Computed values

Crystal & Symmetry & System & Functional & Remark & Substitution energy [eV] \\
\hline
In2Ga2AlAs5 & I-4m2 & Pb substituting for In, 1 in 6 & HSE06 & doubtful: it includes the strain energy of another functional's geometry & 1.73 \\
ScPt$_6$Zn & P4/mmm & substitutional Cd impurity at the Zn site (CdZn), 1-in-4 replacement & r²SCAN & - & 0.59 \\
Sr$_2$Ag$_4$ZnSn$_3$ & C222 & substitutional Ba impurity at the Sr site (BaSr), 1-in-6 replacement & r²SCAN & - & -0.14 \\
tau-Co$_{23}$B$_6$ & - & substitutional As impurity at the Co site (AsCo) (next to 3 B), 1-in-23 replacement & r²SCAN & - & 1.76 \\